At the B1WC level, Ge3Bi12SiTe20 (P31m) shows a calculated largest eigenvalue gap in the neighborhood of the Fermi level of 0.454 eV and a calculated ε(lowest unoccupied) − ε(highest occupied) of 0.000 eV.